First-principles data

With DFT-PBEsol, we obtain for the polar Pca2₁ phase of HfO2 with 3.12 cat.% Ti (unstressed, one Hf31TiO64 SQS, uniform polarization inversion, SA-type oxygen displacement across the cation planes, Pbcm structure on the path) (remark: not checked against measurements) a polarization switching barrier of 162.5 meV per formula unit, a relative energy of the reversed state (initial state = 0, dopants not redistributed) of 0.1 meV per formula unit and a P_s = ΔP/2 along the c axis of 68.0 μC/cm2.